Calculated properties

trigonal GaSnSe3 in P-31m, under biaxial strain of +1.5% in the (0001) plane by PBEsol+D3 => N(E) within ~0.2 eV of EF 0.112 states/eV per atom
orthorhombic Ta2NiIrPt2Zn2 in C222, under biaxial strain of -0.8% in the (001) plane by rev-vdW-DF2 => N(E) within ~0.2 eV of EF 0.622 states/eV per atom
hexagonal Zr2Pt2GaAl in P-6m2 by LAK => N(E) within ~0.2 eV of EF 0.569 states/eV per atom
rhombohedral CuGePSe in R3m by HSE06 => N(E) within ~0.2 eV of EF 0.032 states/eV per atom
trigonal Mo2Si in P-3m1 by vdW-DF2 => N(E) within ~0.2 eV of EF 0.812 states/eV per atom, ⟨vF⟩ 5.007 10⁵ m/s
rhombohedral Ti2InC in R3m by HSE06 => N(E) within ~0.2 eV of EF 0.220 states/eV per atom, ⟨vF⟩ 5.922 10⁵ m/s
tetragonal RuCoNiAl3 in P4mm, under biaxial strain of +1% in the (110) plane by HSE03 => N(E) within ~0.2 eV of EF 0.224 states/eV per atom, E_strained − E_unstrained 3.113 meV atom⁻¹, average of the two in-plane principal stresses (tension taken as positive) 3.993 GPa
Zr4TiIn in P4/mmm by WC => N(E) within ~0.2 eV of EF 1.250 states/eV per atom
tetragonal PbO2 in I41/amd, +3% (100) biaxial strain, out-of-plane dimension fixed by r²SCAN => N(E) within ~0.2 eV of EF 0.676 states/eV per atom, E_strained − E_unstrained 21.51 meV atom⁻¹, average of the two in-plane principal stresses (tension taken as positive) 6.621 GPa
orthorhombic CuPtAl2 in Pmmm by r2SCAN+SOC => N(E) within ~0.2 eV of EF 0.253 states/eV per atom, ⟨vF⟩ 8.452 10⁵ m/s
cubic AuGaSn in F-43m by LDA => N(E) within ~0.2 eV of EF 0.325 states/eV per atom, ⟨vF⟩ 10.74 10⁵ m/s
tetragonal ZrNb2Pt in P42/mmc by HSE06 => N(E) within ~0.2 eV of EF 0.481 states/eV per atom